Simulation summary

Q: What does PBEsol give for calcium disulfide (C2/c)?
A: The average volume per atom is 21.5 Å^3/atom.

Task: estimate the PBEsol+D3(BJ) result for Ag2SiSe3 (Cmc21) (remark: doubtful: it includes the strain energy of another functional's geometry).
Answer: E_form -0.12 eV/atom

Q: What does SCAN+rVV10 give for CoC4N2H4Br2 (Cmmm)?
A: The magnetization M is 0.23 μ_B/atom.

Q: What does r2SCAN give for HgCdTeSe (P4/mmm)?
A: The D(E) averaged from about 0.2 eV below to about 0.2 eV above EF is 0.334 states/eV per atom and the Fermi-surface average of vF is 6.523 10⁵ m/s.

Task: estimate the HSE06 result for LiP₃O₈ (C2/m) (remark: doubtful: it relaxed to a cell whose proportions differ from the given one's by over 8%).
Answer: average volume per atom 12.1 Å^3/atom

Task: estimate the PET-OMat-S (machine-learned potential) result for Sc₅SiSeS₃ (Cm) (-1.2% biaxial strain in the (010) plane).
Answer: E_strain 3.920 meV per atom and direction-averaged in-plane stress σip (positive for tension) -2.866 GPa

Q: What does r2SCAN give for a 2D sheet of WMoS₃Te (+3.2% biaxial strain in its plane)?
A: The theoretical electronic band gap is 0.84 eV.

Task: estimate the PBEsol result for Tm2PdPtSb2 (P-4m2).
Answer: average volume per atom 23.1 Å^3/atom

Task: estimate the r2SCAN result for CdHg3MgSe5 (Imm2) (at 4.5 GPa).
Answer: average volume per atom 26.7 Å^3/atom

Q: What does MACE-MPA-0 (machine-learned potential) give for NbCo₂Si (Fm3̄m)?
A: The E_form is -0.35 eV/atom.

Task: estimate the PET-MAD-S 1.6 (machine-learned potential) result for K₂LiSb (Cmcm).
Answer: minimum optical phonon frequency ω_min at the Γ point (imaginary modes negative) 53.55 cm⁻¹

Q: What does HSE06 give for Co₃PtAl₄ (Pmmm)?
A: The shear modulus (VRH average) is 127.1 GPa, the VRH-averaged elastic modulus E is 315.0 GPa, the ν (Hill average) is 0.239, the isotropic aggregate VP is 6.685 km s⁻¹, the polycrystalline shear wave velocity is 3.913 km s⁻¹ and the Debye characteristic temperature from elastic data is 564.2 K.

Task: estimate the HSE06 result for Sc₄Pd₃In (R3̄m).
Answer: compression modulus 104 GPa

Task: estimate the SevenNet-l3i5 (machine-learned potential) result for CoNi3Si8 (Cmmm) (+2.25% biaxial strain in the (010) plane).
Answer: E_strain 4.158 meV per atom and direction-averaged in-plane stress σip (positive for tension) 2.338 GPa

Q: What does AM05 give for Zn₅S₂Se₂Te (C2/m)?
A: The D(E) averaged from about 0.2 eV below to about 0.2 eV above EF is 0.098 states/eV per atom.

Task: estimate the PBEsol+D3(BJ) result for Sr2CaMgCl8 (Cmmm).
Answer: harmonic average of the effective mass of holes over crystal directions 2.574 m_e